First-principles data

| Crystal | Symmetry | System | Theory | Remark | Threshold energy hν for an absorption coefficient of 1 per micron [eV] |
|---|---|---|---|---|---|
| Sr2GeO4 | P21/c | - | r2SCAN with independent particles and HSE06's gap, where absorption reaches 1 per μm | 0.35 eV above the gap | 5.83 |
| dugganite-type Pb3Zn3V2TeO14 | - | gap: HSE06, wavelength: 589, thickness: 500 | r2SCAN with independent particles and HSE06's gap, where absorption reaches 1 per μm | by direct transitions alone, 0.45 eV above the indirect gap | 4.87 |
| MnPdTeO6 | P-31c | gap: HSE06, wavelength: 589, thickness: 200 | r2SCAN+U with independent particles and HSE06's gap, where absorption reaches 1 per μm | by direct transitions alone, 0.03 eV above the indirect gap | 2.49 |
| Sr2GaTaO6 | I4/m, no. 87 | - | r2SCAN with independent particles and HSE06's gap, where absorption reaches 1 per μm | - | 5.89 |
| FeTi2O5 | Cmcm | gap: own, wavelength: 589, thickness: 500 | r2SCAN+U with independent particles and r2SCAN+U's gap, where absorption reaches 1 per μm | by direct transitions alone, 0.10 eV above the indirect gap | 1.56 |
| CdBeSe2 | Pna2_1, no. 33 | - | r2SCAN with independent particles and HSE06's gap, where absorption reaches 1 per μm | - | 2.89 |
| NbRuSb half-Heusler | - | gap: G0W0, wavelength: 589, thickness: 50 | r2SCAN with independent particles and G0W0's gap, where absorption reaches 1 per μm | by direct transitions alone, 1.19 eV above the indirect gap | 1.77 |
| TeSe2 | C2 | - | r2SCAN with independent particles and HSE06's gap, where absorption reaches 1 per μm | - | 0.83 |